Ag3VTe4 (P-43m); LDA; reciprocal of the direction-averaged inverse hole effective mass 0.383 mₑ; G_Hill 10.00 GPa; aggregate Young's modulus Y (VRH) 26.50 GPa; elastic constant C11 44.64 GPa; elastic constant C12 15.65 GPa
orthorhombic BeC4Mg (Cmmm); PBEsol; reciprocal of the direction-averaged inverse hole effective mass 1.496 mₑ